DFT results

Formula & Symmetry & Functional & Remark & Estimated lowest 4f→5d absorption energy of Ce³⁺ [eV] \\
\hline
γ-Y$_2$Si$_2$O$_7$ & - & r2SCAN+U ΔSCF, scaled to measurement & - & 3.68 \\
Rb5Gd2Sc3O10 & C2/m & r2SCAN+U ΔSCF, scaled to measurement & - & 1.95 \\
trigonal SrY$_3$Si$_8$CN$_{13}$ & P3 & r2SCAN+U ΔSCF, scaled to measurement & - & 2.27 \\
tetragonal LiYH$_4$ & P$\bar{4}$2c & r2SCAN+U ΔSCF, scaled to measurement & in a strongly distorted host & 1.89 \\
CaHf(PO4)2 & Pnma & r2SCAN+U ΔSCF, scaled to measurement & - & 3.83 \\
orthorhombic NaGdSi$_2$N$_4$ & Pca2$_1$ & r2SCAN+U ΔSCF, scaled to measurement & - & 2.68 \\
trigonal Sr$_3$Ga$_3$Ge$_2$TaO$_{14}$ & P321 & r2SCAN+U ΔSCF, scaled to measurement & - & 3.67 \\
orthorhombic Ba$_2$Sr$_2$Ca$_2$H$_7$Cl$_4$F & Pmm2 & r2SCAN+U ΔSCF, scaled to measurement & - & 1.80 \\